HISS gives oxygen vacancy with incorporated nitrogen near the interface between amorphous Al2O3 and the amorphous In3GaZn2O8 beneath it (5.2 Å from interface 1 on the amorphous Al2O3 side) (remark: one site in one model; a nearby site is lower; a lower state of another sort isn't counted; a lower structure may be missing; not checked against measurements) a passivation reaction energy (negative if exothermic) exchanging atoms with N2 molecules (Fermi level at mid-gap of amorphous In3GaZn2O8) of 3.10 eV and a passivation reaction energy (negative if exothermic) from NH3, releasing 3/2 H2 (Fermi level at mid-gap of amorphous In3GaZn2O8) of 4.32 eV.
DFT-HSE06 predicts that an O vacancy with added N near the interface of amorphous SiO2 on amorphous InGaZnO4 (model 2) (2.3 Å into the amorphous InGaZnO4 from interface 1) (remark: one site in one model; the defect moves or rebonds away from this site; an unsure charge correction; a lower structure may be missing; includes a wider rearrangement of the stack; not checked against measurements) has a passivation reaction energy (negative if exothermic) exchanging atoms with N2 molecules (Fermi level at mid-gap of amorphous InGaZnO4) of 3.54 eV and a passivation reaction energy (negative if exothermic) from NH3, releasing 3/2 H2 (Fermi level at mid-gap of amorphous InGaZnO4) of 4.65 eV.
DFT-r2SCAN predicts that oxygen vacancy with incorporated nitrogen near the interface between amorphous HfO2 and the amorphous In3GaZn2O8 beneath it (0.0 Å from interface 2 on the amorphous HfO2 side) (remark: one site in one model; includes a wider rearrangement of the stack; a lower structure may be missing; not checked against measurements) has a passivation reaction energy (negative if exothermic) exchanging atoms with N2 molecules (Fermi level at mid-gap of amorphous In3GaZn2O8) of 2.50 eV and a passivation reaction energy (negative if exothermic) from NH3, releasing 3/2 H2 (Fermi level at mid-gap of amorphous In3GaZn2O8) of 3.49 eV.
DFT-HSE06 predicts that oxygen vacancy with incorporated nitrogen near the interface between amorphous Al2O3 and the amorphous InGaZn4O7 beneath it (6.4 Å from interface 1 on the amorphous InGaZn4O7 side) (remark: one site in one model; a lower structure may be missing; includes a wider rearrangement of the stack; not checked against measurements) has a passivation reaction energy (negative if exothermic) exchanging atoms with N2 molecules (Fermi level at mid-gap of amorphous InGaZn4O7) of 2.29 eV and a passivation reaction energy (negative if exothermic) from NH3, releasing 3/2 H2 (Fermi level at mid-gap of amorphous InGaZn4O7) of 3.40 eV.
DFT-HSE06 gives oxygen vacancy with incorporated nitrogen near the interface between amorphous HfO2 and the amorphous In2O3 beneath it (1.0 Å from interface 1 on the amorphous HfO2 side) (remark: one site in one model; a lower structure may be missing; includes a wider rearrangement of the stack; not checked against measurements) a passivation reaction energy (negative if exothermic) exchanging atoms with N2 molecules (Fermi level at mid-gap of amorphous In2O3) of 0.71 eV and a passivation reaction energy (negative if exothermic) from NH3, releasing 3/2 H2 (Fermi level at mid-gap of amorphous In2O3) of 1.82 eV.
DFT-HSE06 predicts that oxygen vacancy with incorporated nitrogen near the interface between amorphous Al2O3 and the amorphous SiO2 beneath it (1.2 Å from interface 1 on the amorphous Al2O3 side) (remark: one site in one model; a nearby site is lower; a lower state of another sort isn't counted; includes a wider rearrangement of the stack; a lower structure may be missing; not checked against measurements) has a passivation reaction energy (negative if exothermic) exchanging atoms with N2 molecules (Fermi level at mid-gap of amorphous Al2O3) of 0.05 eV and a passivation reaction energy (negative if exothermic) from NH3, releasing 3/2 H2 (Fermi level at mid-gap of amorphous Al2O3) of 1.16 eV.
DFT-HSE06 predicts that oxygen vacancy with incorporated nitrogen near the interface between amorphous Al2O3 and the amorphous InGaZnO4 beneath it (6.4 Å from interface 1 on the amorphous InGaZnO4 side) (remark: one site in one model; the defect moves or rebonds away from this site; a lower structure may be missing; includes a wider rearrangement of the stack; not checked against measurements) has a passivation reaction energy (negative if exothermic) exchanging atoms with N2 molecules (Fermi level at mid-gap of amorphous InGaZnO4) of 1.47 eV and a passivation reaction energy (negative if exothermic) from NH3, releasing 3/2 H2 (Fermi level at mid-gap of amorphous InGaZnO4) of 2.58 eV.
HISS gives an O vacancy with added N near the interface of orthorhombic Hf0.5Zr0.5O2(100) on amorphous SiO2 (0.3 Å deep in the o-phase Hf0.5Zr0.5O2, relative to interface 1) (remark: one site in one model; not checked against measurements) a passivation reaction energy (negative if exothermic) exchanging atoms with N2 molecules (Fermi level at mid-gap of orthorhombic Hf0.5Zr0.5O2) of 1.70 eV and a passivation reaction energy (negative if exothermic) from NH3, releasing 3/2 H2 (Fermi level at mid-gap of orthorhombic Hf0.5Zr0.5O2) of 2.92 eV.
DFT-r2SCAN gives a near-interfacial (V_O + N) defect in the a-Al2O3/bixbyite In2O3(001) heterostructure (site in bixbyite In2O3, depth 4.7 Å, origin at interface 1) (remark: one site in one model; not checked against measurements) a passivation reaction energy (negative if exothermic) exchanging atoms with N2 molecules (Fermi level at mid-gap of bixbyite In2O3) of 2.82 eV and a passivation reaction energy (negative if exothermic) from NH3, releasing 3/2 H2 (Fermi level at mid-gap of bixbyite In2O3) of 3.81 eV.
DFT-r2SCAN gives oxygen vacancy with incorporated nitrogen near the interface between amorphous Al2O3 and the amorphous InGa3Zn2O8 beneath it (5.2 Å from interface 1 on the amorphous Al2O3 side) (remark: one site in one model; a lower structure may be missing; not checked against measurements) a passivation reaction energy (negative if exothermic) exchanging atoms with N2 molecules (Fermi level at mid-gap of amorphous InGa3Zn2O8) of 2.27 eV and a passivation reaction energy (negative if exothermic) from NH3, releasing 3/2 H2 (Fermi level at mid-gap of amorphous InGa3Zn2O8) of 3.26 eV.